We ran r2SCAN on diffusion of the pair of substitutional Ti and a vacancy on Si sites along the (110) twin boundary in MnP-type NiSi (remark: not checked against measurements) and found that its segregation energy from the same defect in bulk NiSi (negative if bound) is -1.53 eV.